{"formula": "Na2Si(BO3)2", "sg": "R-3", "xc": "r2SCAN+rVV10", "bulk modulus [GPa]": 129}
{"formula": "P2S6Br2", "sg": "Aea2", "xc": "r2SCAN+D4", "density [g/cm³]": 2.12, "energy above competing phases [meV/atom]": 33}
{"formula": "UPd4Au", "sg": "F-43m", "xc": "DFT-PBE", "largest atomic moment [μB]": 1.76, "magnetisation [T]": 0.17, "size of the spin polarisation at Fermi level [%]": 75, "lead of parallel spins over the best other order [meV per magnetic atom]": 3}
{"formula": "PrIrSi", "sg": "P213", "xc": "DFT-PBE", "density [g/cm³]": 9.21, "energy above competing phases [meV/atom]": -13, "states at Fermi level [per eV per atom]": 0.31}